First-principles data

| Compound | Case | Theory | Remark | ⁶⁷Zn quadrupolar coupling constant C_Q [MHz] | Asymmetry η_Q of the quadrupole coupling tensor |
|---|---|---|---|---|---|
| low-density a-InGaZnO4 model with ρ = 5.24 g·cm⁻³ | Zn atom (with a share of the trapped electrons; neighbours O at 1.92, 1.94 and 2.02 Å; nearest metal In at 2.64 Å; 1.94 Å from the defect) at an O vacancy holding one H (charge -1; as H on metal; the missing O was bonded to 1 In, 1 Ga and 1 Zn; nearest metals In at 1.5 Å, Ga at 1.7 Å, Zn at 1.9 Å, Zn at 3.4 Å and Zn at 3.4 Å) | HSE06 on r2SCAN geometries | such values missed their lab check; a learned potential made the glass; metals trap two of the electrons, and in HSE06 such forms are almost never as stable as charge +1 | 15.6 | 0.72 |